Computed values

Compound & Symmetry & experiment & Functional & Static ε$_r$ \\
\hline
Ta$_3$IrO$_9$ & #173 & - & r2SCANh & 37 \\
BeGaAlTiO6 & Cm & - & DFT-PBEsol & 41 \\
Ca$_7$Si$_{16}$O$_{39}$ & #147 & - & DFT-r2SCAN & 6 \\
rhombohedral BaTiO3 & R3m & static permittivity 500 (trigonal perovskite, 173 to 203 K, approximate, below 100 MHz) & DFT-r2SCAN & 39 \\
BaSrTiSnO6 & F-43m & - & PBE0 & 38 \\
CuSi$_2$BP$_4$ & #121 & - & HSE06+D3 & 12 \\
GaTaO4 & Cmmm & - & DFT-r2SCAN & 44 \\
Nb$_3$LaO$_6$ & #182 & - & DFT-HSE06 & 13 \\
Ti2Ta3V3O16 & P1 & - & r2SCAN, with HSE06's ε∞ & 63 \\
Hf$_3$Cs$_3$Ge$_3$SbO$_{16}$ & #160 & - & r2SCANh & 7 \\
RbBaTiNbO6 & R3m & - & DFT-r2SCAN & 31 \\
alpha-AlF3 & R-3c & static permittivity 6 & DFT-r2SCAN & 5 \\
AuYO$_2$ & #166 & - & r2SCANh & 11 \\
WMoS4 & P-6m2 & - & r2SCAN+rVV10 & 11 \\
K2CdSiTe2Se2 & Fmm2 & - & r2SCANh & 9 \\
Sr2Br3F13 & P-1 & - & PBE0 & 7 \\
CsNaCaI3Br & Pnma & - & DFT-r2SCAN & 6 \\
K2Mg3Te4 & Cm & - & r2SCAN+rVV10 & 9 \\
InNaS$_2$ & #166 & - & DFT-r2SCAN & 14 \\
RbSc2NbO6 & R-3 & - & PBE0 & 16 \\
TaO(PO4) & Cc & - & DFT-r2SCAN & 54 \\
NaBi3S5 & P-1 & - & r2SCAN+rVV10 & 82 \\
InWO4 & Cmmm & - & r2SCAN+U, with HSE06's ε∞ & 24 \\
Ga$_2$AuAgS$_4$ & #55 & - & r2SCANh & 8 \\